DFT results

Compound; System; Method; Remark; Result
bare Ru(0001); "C atom (bonded to 3 H and Al, and to Ru of the surface; one of 2 alike) of intact adsorbed AlMe2Cl, coverage 0.99 per nm²"; r2SCAN ΔSCF on r2SCAN+rVV10 geometries; "its lab check passed, but had no case like this; at best metastable, as a reacted form is lower"; C 1s BE (vs. E_F, one-point calibration to experiment) 283.40 eV
NH₂/H-terminated AlN(10-10) (one NH₂ on each top-layer Al, one H on each top-layer N); "C atom (in C9H24HfN3; bonded to 3 H and C; one of 3 alike) of the adsorbed product of the step N-H* + Hf(NEtMe)4 → N-Hf(NEtMe)3* + HNEtMe, coverage 1.08 per nm²"; HSE06 ΔSCF on r2SCAN+rVV10 geometries; "its lab check passed, but had no case like this; the product may have lower forms"; C 1s XPS peak position on a binding-energy scale zeroed at the adsorbate-free surface's vacuum level and calibrated with one measured line 288.59 eV
p(2×1)-O/Mo(110) (0.5 ML, threefold hollow); C atom (bonded to 2 H, C and I) of intact adsorbed EtI, coverage 0.89 per nm²; RPBE ΔSCF on r2SCAN+rVV10 geometries; its lab check passed, but had no case like this; C 1s BE (vs. E_F, one-point calibration to experiment) 284.59 eV
bare Ir(111); "C atom (in C2H5; bonded to 2 H and C, and to Ir of the surface) of reacted ZnEt2 (split into C2H5Zn (on Ir) and C2H5 (on Ir)), coverage 0.98 per nm²"; RPBE ΔSCF on r2SCAN+rVV10 geometries; "its lab check passed, but had no case like this; other products may be lower"; C 1s BE (vs. E_F, one-point calibration to experiment) 282.96 eV
α-cristobalite SiO₂(101) slab with single (Q3) silanols at a coverage of 4.9 nm⁻²; "C atom (in CH2O; bonded to 2 H and O, and to O of the surface) of reacted HCHO (turned into CH3O2 (with OH from the slab, on Si)), coverage 0.61 per nm²"; HSE06 ΔSCF on r2SCAN+rVV10 geometries; "its lab check passed, but had no case like this; other products may be lower"; C 1s XPS peak position on a binding-energy scale zeroed at the adsorbate-free surface's vacuum level and calibrated with one measured line 294.05 eV
clean amorphous InGaZnO₄; "C atom (bonded to O and Co; C-O 1.16 Å, C-Co 1.72 Å) of intact adsorbed dicobalt hexacarbonyl tert-butylacetylene, coverage 0.86 per nm²"; r2SCAN ΔSCF on r2SCAN+rVV10 geometries; "its lab check passed, but had no case like this; one small patch, and a learned potential made the glass; less sure, as electrons probably drifted into a level that the hole pulls down"; C 1s XPS peak position on a binding-energy scale zeroed at the adsorbate-free surface's vacuum level and calibrated with one measured line 293.29 eV
a-Si₃N₄ with 4.3 NH₂ sites and 4.3 NH sites per nm² of surface; "C atom (bonded to 3 H and Al; one of 3 alike) of intact adsorbed AlMe3, coverage 0.86 per nm²"; PBEsol ΔSCF on r2SCAN+rVV10 geometries; "its lab check passed, but had no case like this; one small patch, and a learned potential made the glass; the surface is metastable, as it has a lower form"; C 1s XPS peak position on a binding-energy scale zeroed at the adsorbate-free surface's vacuum level and calibrated with one measured line 287.07 eV
hydroxylated (-111) surface of monoclinic HfO₂ with 2.3 terminal and 2.3 bridging OH groups per nm²; C atom (bonded to H and 3 F) of intact adsorbed CHF3, coverage 0.76 per nm²; PBEsol ΔSCF on r2SCAN+rVV10 geometries; "its lab check passed, but had no case like this; less sure, as electrons probably drifted into a level that the hole pulls down"; C 1s XPS peak position on a binding-energy scale zeroed at the adsorbate-free surface's vacuum level and calibrated with one measured line 297.37 eV
gaseous trimethoxy(methyl)silane (SiMe(OMe)3); C atom (bonded to 3 H and Si), isolated molecule; HSE06 ΔSCF on r2SCAN+rVV10 geometries; -; "carbon 1s ionisation energy referred to the vacuum level and calibrated against one measured line 290.08 eV; C 1s BE shift from C with 4 bonded H neighbors in CH₄ vapor -0.76 eV"
bare TiN(100); C atom (bonded to O and Ru) of intact adsorbed tricarbonyl(2,3-dimethylbutadiene)ruthenium, coverage 0.86 per nm²; RPBE ΔSCF on r2SCAN+rVV10 geometries; its lab check passed, but had no case like this; C 1s BE (vs. E_F, one-point calibration to experiment) 286.25 eV
bare Rh(111); "C atom (bonded to O and Co, and to 3 Rh of the surface; one of 2 alike) of intact adsorbed dicobalt hexacarbonyl tert-butylacetylene, coverage 1.01 per nm²"; PBEsol ΔSCF on r2SCAN+rVV10 geometries; "its lab check passed, but had no case like this; at best metastable, as a reacted form is lower"; C 1s BE (vs. E_F, one-point calibration to experiment) 285.60 eV
hydroxylated hexagonal La₂O₃(0001) surface at a coverage of 10.0 OH nm⁻²; "C atom (in C9H17N2Zr; bonded to H, 2 C and Zr; one of 5 alike) of the adsorbed product of the step O-H* + ZrCp(NMe2)3 → O-Zr(C5H5)(NMe2)2* + HNMe2, coverage 0.83 per nm²"; PBEsol ΔSCF on r2SCAN+rVV10 geometries; "its lab check passed, but had no case like this; one of several forms of this termination; the surface is metastable, as it has a lower form; the product may have lower forms; a little less sure, as it converged slowly"; C 1s XPS peak position on a binding-energy scale zeroed at the adsorbate-free surface's vacuum level and calibrated with one measured line 288.45 eV
clean (110)-oriented RuAl surface; "C atom (in C14H17Ru; bonded to H and 2 C, and to 2 Ru of the surface) of reacted Ru(EtCp)2 (split into C14H17Ru (on Al and Ru) and H (on Ru)), coverage 1.00 per nm²"; PBEsol ΔSCF on r2SCAN+rVV10 geometries; "its lab check passed, but had no case like this; other products may be lower"; C 1s BE (vs. E_F, one-point calibration to experiment) 284.81 eV
clean (100)-oriented MgO surface; C atom (bonded to 3 H and C) of intact adsorbed acetic acid, coverage 0.71 per nm²; PBEsol ΔSCF on r2SCAN+rVV10 geometries; at best metastable, as a reacted form is lower; C 1s XPS peak position on a binding-energy scale zeroed at the adsorbate-free surface's vacuum level and calibrated with one measured line 290.82 eV
bare α-Al₂O₃ (0001) substrate; "C atom (bonded to 2 H and 2 C; one of 2 alike) of intact adsorbed Ru(EtCp)2, coverage 0.73 per nm²"; PBEsol ΔSCF on r2SCAN+rVV10 geometries; its lab check passed, but had no case like this; C 1s XPS peak position on a binding-energy scale zeroed at the adsorbate-free surface's vacuum level and calibrated with one measured line 290.41 eV
bare Si(100) p(2×2) surface with tilted dimers; "C atom (in C2H6Al; bonded to 3 H and Al; one of 2 alike) of reacted AlMe3 (split into C2H6Al (on Si) and CH3 (on Si)), coverage 0.85 per nm²"; r2SCAN ΔSCF on r2SCAN+rVV10 geometries; "its lab check passed, but had no case like this; other products may be lower"; C 1s XPS peak position on a binding-energy scale zeroed at the adsorbate-free surface's vacuum level and calibrated with one measured line 288.07 eV
CoSi₂(111) without adsorbates, its outer trilayer consisting of one Co plane between two Si planes; "C atom (bonded to H, 2 C and Pt; one of 3 alike) of intact adsorbed Pt(MeCp)Me3, coverage 0.91 per nm²"; r2SCAN ΔSCF on r2SCAN+rVV10 geometries; its lab check passed, but had no case like this; C 1s BE (vs. E_F, one-point calibration to experiment) 284.59 eV
gaseous neopentane; C atom (bonded to 4 C), isolated molecule; PBEsol ΔSCF on r2SCAN+rVV10 geometries; -; "carbon 1s ionisation energy referred to the vacuum level and calibrated against one measured line 290.85 eV; C 1s BE shift from C with 4 bonded H neighbors in CH₄ vapor 0.01 eV"
bare InP(110); "C atom (bonded to O and 2 C; one of 2 alike) of intact adsorbed acetylacetone (enol), coverage 0.68 per nm²"; HSE06 ΔSCF on r2SCAN+rVV10 geometries; "its lab check passed, but had no case like this; less sure, as electrons probably drifted into a level that the hole pulls down"; C 1s XPS peak position on a binding-energy scale zeroed at the adsorbate-free surface's vacuum level and calibrated with one measured line 292.23 eV
bare NiAl(110); "C atom (bonded to 3 H and N; one of 3 alike) of intact adsorbed NMe3, coverage 1.08 per nm²"; r2SCAN ΔSCF on r2SCAN+rVV10 geometries; "its lab check passed, but had no case like this; the hole is probably overscreened in this small cell"; C 1s BE (vs. E_F, one-point calibration to experiment) 286.01 eV
pristine aluminum (111) substrate; C atom (bonded to 3 H and C) of intact adsorbed EtSH, coverage 0.91 per nm²; PBEsol ΔSCF on r2SCAN+rVV10 geometries; "its lab check passed, but had no case like this; the hole is probably overscreened in this small cell"; C 1s BE (vs. E_F, one-point calibration to experiment) 285.67 eV
pristine tungsten (110) substrate; "C atom (in C6H6N; bonded to H and 2 C, and to W of the surface; C-C 1.43 to 1.46 Å, C-surface W 2.49 Å) of the adsorbed product of the step aniline → NHPh* + H* (aniline dissociates at a bond to H), coverage 0.88 per nm²"; r2SCAN ΔSCF on r2SCAN+rVV10 geometries; "its lab check passed, but had no case like this; the product may have lower forms"; C 1s BE (vs. E_F, one-point calibration to experiment) 284.50 eV
pristine copper (111) substrate; "C atom (bonded to N and 2 C; C-N 1.37 Å, C-C 1.40 to 1.41 Å) of intact adsorbed benzotriazole, coverage 1.14 per nm²"; r2SCAN ΔSCF on r2SCAN+rVV10 geometries; its lab check passed, but had no case like this; C 1s BE (vs. E_F, one-point calibration to experiment) 285.80 eV
gaseous trimethyl(methylcyclopentadienyl)platinum (Pt(MeCp)Me3); "C atom (bonded to H, 2 C and Pt; C-C 1.41 to 1.43 Å, C-Pt 2.33 Å; one of 2 alike), isolated molecule"; r2SCAN ΔSCF on r2SCAN+rVV10 geometries; its lab check passed, but lacked some of these elements; "carbon 1s ionisation energy referred to the vacuum level and calibrated against one measured line 290.20 eV; C 1s BE shift from C with 4 bonded H neighbors in CH₄ vapor -0.64 eV; C 1s CLS in the initial-state approximation, relative to C bonded to 4 H in an isolated CH₄ molecule 1.18 eV; C 1s core-level shift minus its initial-state part, relative to C bonded to 4 H in gas-phase CH₄ -1.82 eV"
pristine cobalt (0001) substrate; "C atom (bonded to O and Mo, and to 3 Co of the surface; one of 2 alike) of intact adsorbed Mo(CO)6, coverage 1.19 per nm²"; r2SCAN ΔSCF on r2SCAN+rVV10 geometries; "its lab check passed, but had no case like this; at best metastable, as a reacted form is lower"; C 1s BE (vs. E_F, one-point calibration to experiment) 285.13 eV
hydroxylated wurtzite ZnO(0001), with 5.6 bridging OH per nm²; "C atom (in C2H5O3Zn; bonded to 2 H, O and C) of the adsorbed product of the step O-ZnEt* + O3 → O-Zn(CH2CH2-OOOH)* (earlier: ZnEt2 binds at O-H and loses Et as C2H6), coverage 0.92 per nm²"; r2SCAN ΔSCF on r2SCAN+rVV10 geometries; "its lab check passed, but had no case like this; the slab has an unscreened polarization field; the slab's own field lowers the top's lines by roughly 0.2 eV against the substrate's; the product may have lower forms"; C 1s XPS peak position on a binding-energy scale zeroed at the adsorbate-free surface's vacuum level and calibrated with one measured line 289.75 eV